DFT results

r2SCAN predicts that an interstitial argon atom (Ar_{i}) in ScAl (Pm-3m) (p(Ar) = 1 bar, compound formation neglected) (remark: not checked against measurements) has a common logarithm of the equilibrium Ar-to-host atom ratio in solid solution at 100 °C of -108.2, a common logarithm of the equilibrium Ar-to-host atom ratio in solid solution at 400 °C of -63.0 and a common logarithm of the equilibrium Ar-to-host atom ratio in solid solution at 800 °C of -41.9.